Calculated properties

When Co substituting for Pd (12-fold site) in Pd5InSb [P4/mmm] (1 in 20) is calculated with DFT (r2SCAN), the substitution energy is 1.28 eV.
When In-site Ga in D019 Ti$_3$In [P6$_3$/mmc] (site fraction 1/6) is calculated with PET-OMat-S (machine-learned potential), the substitution energy is -0.59 eV.
We ran hybrid DFT (HSE06) on Sr-site K in SrAgCu$_2$Sb$_2$ [P$\bar{3}$m1] (site fraction 1/4) and found that its substitution energy is 1.66 eV.
When Pd-site Ni (10-fold site) in ScPdSn [P$\bar{6}$2c] (site fraction 1/12) is calculated with DFT-PBEsol, the substitution energy is 0.77 eV.
We ran PET-OMat-S (machine-learned potential) on Mo substituting for Ag in chalcopyrite AgInS2 [I-42d] (1 in 8) and found that its substitution energy is 2.29 eV.
We ran MACE-MPA-0 (machine-learned potential) on Ni-site Ag in ZrNi$_2$Si$_2$ [I4/mmm] (site fraction 1/10) and found that its substitution energy is 1.91 eV.
When Ge-site Rh (site 2 of 2) in α-Ge$_3$N$_4$ (site fraction 1/12) is calculated with MACE-MPA-0 (machine-learned potential), the substitution energy is 4.14 eV.
When Ag-site Ta in AgNCO [P2$_1$/m] (site fraction 1/8) is calculated with r2SCAN+D3(BJ), the substitution energy is 2.47 eV.
We ran optB88-vdW on As substituting for P (site 4 of 4) in RuSi4P4 [P1] (1 in 24) (remark: doubtful: it includes the strain energy of another functional's geometry) and found that its substitution energy is 0.59 eV.
When Mn substituting for Sb in Sc4SbS3 [P63/mmc] (1 in 6) is calculated with r2SCAN+rVV10 (remark: doubtful: it includes the strain energy of another functional's geometry), the substitution energy is 2.83 eV.
We ran DFT (r2SCAN) on Sc-site Nb in CaScTiPt$_2$ [I$\bar{4}$m2] (site fraction 1/5) and found that its substitution energy is 1.23 eV.
We ran r2SCAN-L on Ta-site Ru (6-fold site) in epsilon-TaN [P$\bar{6}$2m] (site fraction 1/18) (remark: doubtful: it includes the strain energy of another functional's geometry) and found that its substitution energy is 4.01 eV.
When C-site Al (site 1 of 3) in Ag$_2$CO$_3$ [P$\bar{6}$] (site fraction 1/6) is calculated with hybrid DFT (HSE06) (remark: doubtful: it includes the strain energy of another functional's geometry), the substitution energy is -0.59 eV.
We ran DFT (LDA) on F substituting for Cl in Na2H4BO4Cl [P4/nmm] (1 in 4) (remark: doubtful: it includes the strain energy of another functional's geometry) and found that its substitution energy is -1.50 eV.
When Fe-site Ca in FeSi$_2$ [P4/mmm] (site fraction 1/8) is calculated with r2SCAN+rVV10, the substitution energy is 5.16 eV.
We ran DFT-PBEsol on In-site Hg in InSnBi [F$\bar{4}$3m] (site fraction 1/8) and found that its substitution energy is -0.06 eV.
We ran DFT-PBEsol on Zr-site Ti (11-fold site) in Hf$_2$Zr$_7$ [P$\bar{6}$2m] (site fraction 1/21) and found that its substitution energy is 0.13 eV.
When Ga substituting for Cd in MgCdHg2Se4 [I-42m] (1 in 4) is calculated with hybrid DFT (HSE06) (remark: doubtful: it includes the strain energy of another functional's geometry), the substitution energy is 0.91 eV.
We ran DFT (r2SCAN) on Ta-site Ti in TaNb$_2$AlB$_8$ [P6/mmm] (site fraction 1/4) and found that its substitution energy is -1.55 eV.
We ran hybrid DFT (HSE06) on Hg at the Cd position (Hg_Cd) in double perovskite Ba2CdWO6 [Fm-3m, cubic] (1 out of 4) and found that its substitution energy is 2.41 eV.
When Hg substituting for Ag in LiAgAl2Se4 [I-42m] (1 in 5) is calculated with MACE-MPA-0 (machine-learned potential), the substitution energy is 0.60 eV.
When N substituting for C (site 1 of 8) in NbSi3C4 [Pm] (1 in 16) is calculated with PET-OMat-S (machine-learned potential), the substitution energy is -1.83 eV.
We ran r2SCAN+rVV10 on O-site Ge in BaWO$_4$ [C2/c] (site fraction 1/16) and found that its substitution energy is 7.55 eV.
When Cu-site Au in CuO [P4$_2$/mmc] (site fraction 1/16) is calculated with DFT-PBEsol, the substitution energy is 1.36 eV.
When Bi substituting for Si in Zr2Si [I4/mcm] (1 in 8) is calculated with DFT-PBEsol, the substitution energy is 1.81 eV.
We ran DFT-PBEsol on Zr substituting for Sc in Sc2HfRh9 [P4/mmm] (1 in 8) and found that its substitution energy is -0.40 eV.
When Zn-site Cu in BaYZn$_2$Ge$_2$ [P6$_3$/mmc] (site fraction 1/12) is calculated with MACE-MPA-0 (machine-learned potential), the substitution energy is -0.04 eV.
We ran SevenNet-l3i5 (machine-learned potential) on vanadium-site W in Ti$_3$VC$_2$P$_2$ [P3m1] (site fraction 1/4) and found that its substitution energy is 1.11 eV.
When Cu substituting for Hg (site 4 of 4) in Hg7STe6 [I-4m2] (1 in 14) is calculated with hybrid DFT (HSE06), the substitution energy is 0.54 eV.
We ran DFT (r2SCAN) on Li substituting for Cu (4-fold site) in Sr2AgCu3As4 [C222] (1 in 9) and found that its substitution energy is -1.30 eV.
When Hf substituting for Ca (14-fold site) in SrCa8Mg4 [C2/m] (1 in 16) is calculated with N12 (remark: doubtful: it includes the strain energy of another functional's geometry), the substitution energy is 2.06 eV.
We ran DFT (r2SCAN) on Co substituting for Ru in LaYRuPd [F-43m] (1 in 8) and found that its substitution energy is 0.80 eV.